First-principles data

## polar orthorhombic (space group No. 29) ZrO<sub>2</sub> co-substituted with Y (12.5% of cation sites) and Ce (6.25% of cation sites) plus compensating O-site vacancies (3.12% of O sites), relaxed lattice parameters and positions (zero stress), one Zr<sub>26</sub>Y<sub>4</sub>Ce<sub>2</sub>O<sub>62</sub> SQS, no configurational averaging
GGA-PBEsol results
remark: not checked against measurements; the polar phase is strongly distorted
calculated bandgap energy (counting any defect levels): 1.9 eV